Calculated properties

r2SCAN meta-GGA run on hexagonal Ti2ZnAl3 (P6_3/mmc, no. 194), neutral Al-on-Zn antisite defect (Al_Zn), 36-atom host supercell (remark: doubtful: the result may have an error that comes from the set-up or the analysis) finished: average displacement of first-nearest-neighbor atoms away from the defect site = 0.051 angstrom
r2SCAN meta-GGA run on tetragonal Ti2Ir6B (P4/mmm, no. 123), neutral Ir-on-Ti antisite defect (Ir_Ti), 36-atom host supercell finished: average displacement of first-nearest-neighbor atoms away from the defect site = 0.015 angstrom, largest displacement of a host atom = 0.071 angstrom
r2SCAN+D3(BJ) run on orthorhombic TaWS4 (Pmmn, no. 59), neutral Ta-on-W antisite defect (Ta_W), 24-atom host supercell finished: average displacement of first-nearest-neighbor atoms away from the defect site = 0.030 angstrom, largest displacement of a host atom = 0.046 angstrom
r2SCAN meta-GGA run on Nb2Ru7Al5 (P2/m), neutral Ru vacancy (site 1 of 4), 28-atom cell finished: average displacement of first-nearest-neighbor atoms away from the defect site = -0.005 angstrom, largest displacement of a host atom = 0.060 angstrom
r2SCAN meta-GGA run on cubic La4Rh3 (I-43d, no. 220), neutral La vacancy defect (Vac_La), 28-atom host supercell finished: average displacement of first-nearest-neighbor atoms away from the defect site = 0.522 angstrom, largest displacement of a host atom = 1.607 angstrom
HSE06 hybrid DFT run on Al4ZrTiO10 (Amm2), neutral Al vacancy (site 2 of 2), 48-atom cell finished: average displacement of first-nearest-neighbor atoms away from the defect site = 0.189 angstrom, largest displacement of a host atom = 0.294 angstrom
r2SCAN meta-GGA run on ZrIrRhIn (I-4m2), neutral Rh vacancy, 32-atom cell finished: average displacement of first-nearest-neighbor atoms away from the defect site = -0.026 angstrom, largest displacement of a host atom = 0.073 angstrom
r2SCAN meta-GGA run on tetragonal Ag9In2Bi (P4/mmm, no. 123), neutral Ag vacancy defect (Vac_Ag) (site 1 of 4), 24-atom host supercell finished: average displacement of first-nearest-neighbor atoms away from the defect site = -0.017 angstrom, largest displacement of a host atom = 0.031 angstrom
r2SCAN+D3(BJ) run on trigonal Hf2Sn2S3Se5 (P3m1, no. 156), neutral Hf vacancy defect (Vac_Hf) (next to 6 Se), 36-atom host supercell finished: average displacement of first-nearest-neighbor atoms away from the defect site = -0.128 angstrom, largest displacement of a host atom = 0.187 angstrom
r2SCAN meta-GGA run on Ti5Co2 (C2/c), neutral Co-on-Ti antisite (13-fold site), 28-atom cell finished: average displacement of first-nearest-neighbor atoms away from the defect site = -0.070 angstrom, largest displacement of a host atom = 0.704 angstrom
r2SCAN meta-GGA run on rhombohedral Na2LaTlI6 (R3, no. 146), neutral Na vacancy defect (Vac_Na) (site 2 of 2), 30-atom host supercell finished: average displacement of first-nearest-neighbor atoms away from the defect site = 0.026 angstrom, largest displacement of a host atom = 0.261 angstrom
r2SCAN meta-GGA run on orthorhombic Mg4La2RhAg (Amm2, no. 38), neutral Mg vacancy defect (Vac_Mg) (next to 2 Ag, 5 La, 4 Mg and 1 Rh), 32-atom host supercell finished: average displacement of first-nearest-neighbor atoms away from the defect site = 0.000 angstrom, largest displacement of a host atom = 0.143 angstrom
r2SCAN+D3(BJ) run on orthorhombic TaNb2WSe8 (Pmm2, no. 25), neutral Se-on-Ta antisite defect (Se_Ta), 48-atom host supercell finished: average displacement of first-nearest-neighbor atoms away from the defect site = 0.176 angstrom, largest displacement of a host atom = 0.242 angstrom
DFT (PBEsol) run on monoclinic YInGeS4 (P2_1, no. 4), neutral Y-on-In antisite defect (Y_In), 28-atom host supercell finished: average displacement of first-nearest-neighbor atoms away from the defect site = -0.245 angstrom, largest displacement of a host atom = 0.965 angstrom
r2SCAN meta-GGA run on Mg2Ti3AlS8 (R-3m), neutral Ti vacancy, 28-atom cell finished: average displacement of first-nearest-neighbor atoms away from the defect site = 0.050 angstrom, largest displacement of a host atom = 0.172 angstrom
r2SCAN meta-GGA run on monoclinic InGa4AlSb6 (Pm, no. 6), neutral Sb-on-Ga antisite defect (Sb_Ga) (site 2 of 4), 24-atom host supercell finished: average displacement of first-nearest-neighbor atoms away from the defect site = 0.250 angstrom, largest displacement of a host atom = 0.822 angstrom
HSE06 hybrid DFT run on rhombohedral HfGe2Si3N8 (R-3m, no. 166), neutral Si-on-Ge antisite defect (Si_Ge), 28-atom host supercell finished: average displacement of first-nearest-neighbor atoms away from the defect site = -0.079 angstrom, largest displacement of a host atom = 0.084 angstrom
r2SCAN meta-GGA run on TlSbO3 (R-3), neutral O vacancy, 30-atom cell finished: average displacement of first-nearest-neighbor atoms away from the defect site = -0.060 angstrom, largest displacement of a host atom = 0.210 angstrom
r2SCAN meta-GGA run on trigonal Y3PdIn5 (P31m, no. 157), neutral Y vacancy defect (Vac_Y), 27-atom host supercell finished: average displacement of first-nearest-neighbor atoms away from the defect site = -0.051 angstrom, largest displacement of a host atom = 0.124 angstrom
DFT (PBEsol) run on monoclinic Fe4CoPdNi2 (Pm, no. 6), neutral Pd vacancy defect (Vac_Pd) (next to 2 Co, 8 Fe and 3 Pd), 48-atom host supercell finished: average displacement of first-nearest-neighbor atoms away from the defect site = -0.037 angstrom, largest displacement of a host atom = 0.098 angstrom
r2SCAN meta-GGA run on tetragonal Pd2Ag2Al (I4/mmm, no. 139), neutral Pd vacancy defect (Vac_Pd), 25-atom host supercell finished: average displacement of first-nearest-neighbor atoms away from the defect site = -0.034 angstrom, largest displacement of a host atom = 0.054 angstrom
DFT (PBEsol) run on trigonal ZnTiF6 (zinc fluorotitanate) (P-31c, no. 163), neutral Ti vacancy defect (Vac_Ti), 48-atom host supercell finished: average displacement of first-nearest-neighbor atoms away from the defect site = -0.116 angstrom, largest displacement of a host atom = 1.152 angstrom
DFT (PBEsol) run on monoclinic InAuAs2 (C2/m, no. 12), neutral In-on-As antisite defect (In_As), 36-atom host supercell finished: average displacement of first-nearest-neighbor atoms away from the defect site = 0.111 angstrom, largest displacement of a host atom = 0.174 angstrom
r2SCAN meta-GGA run on orthorhombic NaSrTa2O6 (Cmmm, no. 65), neutral O vacancy defect (Vac_O) (site 3 of 3), 30-atom host supercell (remark: doubtful: a label or description may not fit the structure that was computed) finished: average displacement of first-nearest-neighbor atoms away from the defect site = -0.066 angstrom, largest displacement of a host atom = 0.423 angstrom
r2SCAN meta-GGA run on tetragonal Y2Zn2In (P4/mbm, no. 127), neutral Zn-on-In antisite defect (Zn_In), 30-atom host supercell finished: average displacement of first-nearest-neighbor atoms away from the defect site = -0.070 angstrom, largest displacement of a host atom = 0.073 angstrom
r2SCAN meta-GGA run on orthorhombic ordered AlP0.625Sb0.375 (Amm2, no. 38), neutral Sb vacancy defect (Vac_Sb) (site 1 of 2), 32-atom host supercell finished: average displacement of first-nearest-neighbor atoms away from the defect site = -0.290 angstrom, largest displacement of a host atom = 0.667 angstrom
r2SCAN meta-GGA run on tetragonal TiMo5Al2 (P-4m2, no. 115), neutral Ti vacancy defect (Vac_Ti), 32-atom host supercell finished: average displacement of first-nearest-neighbor atoms away from the defect site = -0.005 angstrom, largest displacement of a host atom = 0.084 angstrom
r2SCAN+D3(BJ) run on rhombohedral Nb4MoS10 (R3m, no. 160), neutral S vacancy defect (Vac_S) (site 5 of 10), 45-atom host supercell finished: average displacement of first-nearest-neighbor atoms away from the defect site = 0.186 angstrom, largest displacement of a host atom = 0.518 angstrom
r2SCAN meta-GGA run on tetragonal SrPd2GeP (I4mm, no. 107), neutral P-on-Pd antisite defect (P_Pd), 25-atom host supercell finished: average displacement of first-nearest-neighbor atoms away from the defect site = 0.170 angstrom, largest displacement of a host atom = 0.377 angstrom
r2SCAN meta-GGA run on tetragonal Ti2TaFe (P4/mmm, no. 123), neutral Ta-on-Fe antisite defect (Ta_Fe), 32-atom host supercell finished: average displacement of first-nearest-neighbor atoms away from the defect site = 0.069 angstrom, largest displacement of a host atom = 0.072 angstrom
r2SCAN meta-GGA run on Fe3Ni4Ga (I4/mmm), neutral Ga vacancy, 32-atom cell finished: average displacement of first-nearest-neighbor atoms away from the defect site = -0.057 angstrom, largest displacement of a host atom = 0.177 angstrom
r2SCAN meta-GGA run on trigonal SnSi6C (P3m1, no. 156), neutral Si vacancy defect (Vac_Si) (site 2 of 6), 32-atom host supercell finished: average displacement of first-nearest-neighbor atoms away from the defect site = -0.187 angstrom, largest displacement of a host atom = 0.312 angstrom